With HSE06, we obtain for a (100)-oriented surface of orthorhombic Pt₂Cu₅Ge [Pbam, orthorhombic] (13.1 Å thick film) a density of states within about 0.2 eV of the Fermi level of 0.256 states/eV per atom.
Calculations on a (112̄0)-oriented surface of trigonal Pt₂Ni₃Sn₄ [P3m1, trigonal] (6.2 Å thick film) with r²SCAN yield a density of states within about 0.2 eV of the Fermi level of 0.519 states/eV per atom.
Calculations on a (010)-oriented surface of orthorhombic TaRu [Cmmm, orthorhombic] (10.1 Å thick film) with PBEsol yield a density of states within about 0.2 eV of the Fermi level of 0.895 states/eV per atom.
With rMS-RPBEl, we obtain for orthorhombic CaAuGa [Imm2, orthorhombic] a density of states within about 0.2 eV of the Fermi level of 0.472 states/eV per atom.
Calculations on PtGaSi [P4/nmm] with HISS yield a density of states within about 0.2 eV of the Fermi level of 0.299 states/eV per atom.
With PBEsol, we obtain for a (100)-oriented surface of tetragonal Nb₄WSi₃ [I4/mcm, tetragonal] (9.9 Å thick film) a density of states within about 0.2 eV of the Fermi level of 0.742 states/eV per atom.
Calculations on monoclinic K₂OsBr₆ [C2/m, monoclinic] with optPBE-vdW yield a density of states within about 0.2 eV of the Fermi level of 0.644 states/eV per atom, a spin polarisation near the Fermi level of -99.83 % and a largest spin moment on one atom of 1.427 μB.
With PBEsol+SOC, we obtain for the (100) surface of NdZnAsO [P4/nmm] (4.0 Å film) a density of states within about 0.2 eV of the Fermi level of 0.972 states/eV per atom, a largest spin moment on one atom of 2.868 μB and a largest orbital moment on one atom, in size of 2.027 μB.
Calculations on a (100) film of RuRh8 (about 8 Å thick ({110} on the underlying cubic axes), with Au for the outermost Rh) with PBEsol (remark: doubtful) yield a density of states within about 0.2 eV of the Fermi level of 1.376 states/eV per atom.
Calculations on hexagonal ScZrCu₄Ga₂ [P6̄m2, hexagonal] with r²SCAN yield a density of states within about 0.2 eV of the Fermi level of 0.385 states/eV per atom.
With PBEsol, we obtain for a (101̄0)-oriented surface of hexagonal Sc₃Ru₃Ge₂Si [P6̄2m, hexagonal] (6.0 Å thick film) a density of states within about 0.2 eV of the Fermi level of 0.806 states/eV per atom.
With HSE06, we obtain for LaPtGe3 [P2/m] (remark: doubtful) a density of states within about 0.2 eV of the Fermi level of 0.260 states/eV per atom.
Calculations on the (10-10) surface of Mg3Y3Au2Ga [P-62m] (13.1 Å film) with PBEsol yield a density of states within about 0.2 eV of the Fermi level of 0.737 states/eV per atom.
With r²SCAN+D3(BJ), we obtain for a 2D sheet of monoclinic In₂SSeTe [Cm, monoclinic] (3 ML) a density of states within about 0.2 eV of the Fermi level of 0.111 states/eV per atom.
Calculations on tetragonal RuPt₅ [P4/mmm, tetragonal] with v2-sregTM yield a density of states within about 0.2 eV of the Fermi level of 1.382 states/eV per atom.
Calculations on tetragonal MgRh₂Al [P4/mmm, tetragonal] with r²SCAN+SOC yield a density of states within about 0.2 eV of the Fermi level of 0.270 states/eV per atom and a mean Fermi velocity of 7.704 10⁵ m/s.
Calculations on a (101̄0)-oriented surface of hexagonal MgIrGe [P6̄2m, hexagonal] (22.8 Å thick film) with BLYP yield a density of states within about 0.2 eV of the Fermi level of 0.421 states/eV per atom.
With MS-PBEl, we obtain for MgAu5Cu4 [P4/mmm] a density of states within about 0.2 eV of the Fermi level of 0.311 states/eV per atom.
With r²SCAN, we obtain for the (110) surface of Nb4Mo3Cr [P4/mmm] (4.5 Å film) a density of states within about 0.2 eV of the Fermi level of 0.991 states/eV per atom, a spin polarisation near the Fermi level of 4.67 % and a largest spin moment on one atom of 2.585 μB.
Calculations on a (100)-oriented surface of tetragonal Co₂PdSi₂ [P4/mbm, tetragonal] (9.9 Å thick film) with WC yield a density of states within about 0.2 eV of the Fermi level of 0.693 states/eV per atom.
Calculations on a (100)-oriented surface of orthorhombic BaNiGe [Pnma, orthorhombic] (5.9 Å thick film) with LDA yield a density of states within about 0.2 eV of the Fermi level of 0.712 states/eV per atom.
Calculations on the (110) surface of Hf3Mn2Fe [P4/mmm] (8.8 Å film) with HSE06 yield a density of states within about 0.2 eV of the Fermi level of 0.424 states/eV per atom, a spin polarisation near the Fermi level of -8.44 % and a largest spin moment on one atom of 3.613 μB.
With HSE06, we obtain for a slab model of the (0001) surface of Mg₂Sc₃Pd₄ (slab thickness of about 9 Å, indexed in the ordered cell, Sc atoms nearest the surface replaced with Zr) a density of states within about 0.2 eV of the Fermi level of 0.709 states/eV per atom.
Calculations on tetragonal PdCuAsO [P4/nmm, tetragonal] with r²SCAN yield a density of states within about 0.2 eV of the Fermi level of 0.531 states/eV per atom.